Compound; Space group; System; Functional; Remark; Total (electronic + ionic) dielectric constant; lab value
SrZrF6; Fm-3m; -; r2SCAN; -; 5; -
wurtzite BeO; P63mc; +2% biaxial strain in the (10-10) plane, other dimensions held; LDA; -; 7; unstrained BeO (P63mc): static permittivity 6.5 (298 K)
Sr4BaS5; I4/mmm; -; PBEsol; -; 13; -
ZnIn2PbCl6; R3; -; PBEsol; -; 28; -
CsK2I3; P-3m1; -; PBEsol; -; 6; -
HgMg3Te2Se2; Cmm2; -; r2SCAN; -; 11; -
NaLiSnO3; C2; -; PBEsol; -; 8; -
CsRbNa2Ti2O6; Amm2; -; PBEsol; -; 11; -
In2GaAl3As6; P31m; -; PBEsol; doubtful; 14; -
ZnCdSSe; Cm; +1% biaxial strain in the (001) plane, other dimensions held; r2SCAN; -; 10; -
In6AlP7; I-4m2; -; PBEsol; doubtful; 14; -
Na2BaSrBi2; P-4m2; -; N12; doubtful; 13; -
HgZn3S2Se2; Cmm2; -; PBEsol; doubtful; 12; -
Mg3Te2S; Cc; -; r2SCAN; -; 7; -
RbBrF2; P6_3/mmc; -; PBEsol; -; 5; -
NaAgC2; P4/mmm; -; PBEsol; -; 6; -
NaHBrI; Pm; -; r2SCAN; -; 7; -
Be3HgTe4; P-43m; -1.5% biaxial strain in the (110) plane; r2SCAN; doubtful; 11; -
LiHg2BSe4; I-4; +3% biaxial strain in the (001) plane; PBEsol; doubtful; 19; -
NaLiRaSnSe4; I-4; -; PBEsol; -; 11; -
MgCd2Se3; Cmc21; -; r2SCAN; -; 9; -
MgCdZn2Te4; I-42m; -; PBEsol; doubtful; 11; -
Al2SSe2; Imm2; -; PBEsol; -; 9; -
In2GaAl2As5; I-4m2; on the lattice of In2GaAl2P5; PBEsol; doubtful; 13; -